Calculated properties

| Crystal | Space group | System | Theory | Remark | E_surf [J/m²] |
|---|---|---|---|---|---|
| K2 Sn3 Te5 | C2/m | (100) face, 13.6 Å thick | DFT-HSE06 | - | 0.1 |
| Rh1 Ru1 | P-3m1 | (0001) face, 17.1 Å thick | DFT-HSE06 | doubtful: it includes the strain energy of another functional's geometry | 2.0 |